Li6NBr3 (C2/m, No. 12) by SevenNet-l3i5+D3(BJ) (machine-learned potential) → energy relative to the I4/m structure 5.99 meV/atom
SnS2 (tin(IV) sulfide) (Imma, No. 74) by PBE+D3(BJ) → energy relative to the I4/m structure 66.14 meV/atom
cubic lead zirconium oxide (Pm-3m, No. 221), started as Pmmm by MACE-MPA-0 (machine-learned potential) → energy relative to the I4/m structure 28.68 meV/atom
cubic PbTiO3 (Pm-3m), started as Pm-3m by LDA (VWN) (remark: doubtful: it includes the strain energy of another functional's geometry) → energy relative to the I4/m structure -15.35 meV/atom